{"compound": "Mg2Cd3Se5", "space_group": "I-4m2", "system": "+1% biaxial strain in the (001) plane, other dimensions held", "method": "DFT (PBEsol)", "lowest zone-center optical phonon frequency (negative if imaginary) [cm-1]": 35.72}
{"compound": "monoclinic Mg₂VO₃", "space_group": "#12", "method": "HSE06 hybrid DFT", "effective mass of electrons [m₀]": 0.38}
{"compound": "orthorhombic Cd₂HgS₂Te", "space_group": "#44", "method": "DFT-LDA", "V/N [Å3/atom]": 27.3}
{"compound": "alpha-Sr₂VO₄", "space_group": "#139", "system": "under biaxial strain of +1.6% in the (100) plane", "method": "MACE-MPA-0 (machine-learned potential)", "lowest zone-center optical phonon frequency (negative if imaginary) [cm-1]": 91.66}
{"compound": "orthorhombic K₂PdS₂", "space_group": "#36", "method": "r2SCAN+D3(BJ)-ATM", "computed band-gap energy [eV]": 1.36}
{"compound": "tetragonal Na₂BaSrSb₂", "space_group": "#115", "method": "HSE06 hybrid DFT", "V/N [Å3/atom]": 39.2}
{"compound": "Ba3CaTe4", "space_group": "Cmmm", "method": "r2SCAN+D3(BJ)", "V/N [Å3/atom]": 40.4}
{"compound": "WSeCl4", "space_group": "P-1", "method": "DD-r2SCANH", "computed band-gap energy [eV]": 3.07}
{"compound": "LaTe2", "space_group": "Pmmn", "method": "DFT (PBEsol)", "computed band-gap energy [eV]": 0.00}
{"compound": "monoclinic Sr₆AuN", "space_group": "#12", "method": "DFT-LDA", "density of states N(E) averaged over approximately EF ± 0.2 eV [states/eV per atom]": 0.699}
{"compound": "tetragonal BaCaTiSe₄", "space_group": "#125", "method": "DFT (PBEsol)", "remark": "doubtful: the cell is unstable against strain in DFT", "second-order elastic constant C11 [GPa]": 43.90, "second-order elastic constant C12 [GPa]": 9.88, "second-order elastic constant C13 [GPa]": 12.26, "second-order elastic constant C33 [GPa]": 65.19, "second-order elastic constant C44 [GPa]": -7.77}
{"compound": "tetragonal Rb₂HgF₅", "space_group": "#123", "method": "PET-MAD-S 1.6 (machine-learned potential)", "second-order elastic constant C44 [GPa]": 1.70, "Poisson's ratio from the Hill-averaged bulk and shear moduli": 0.364}